DFT results

Q: What does r²SCAN+rVV10 give for perovskite BaZrO3 with 4 Ca for Ba in 8 formula units (one quasi-random cell, stress-free) (remark: not checked against measurements; the perovskite cell's tilts and polarity may come from its cation order)?
A: The energy relative to 0.5 perovskite BaZrO3 + 0.5 perovskite CaZrO3 is 202.4 meV per formula unit.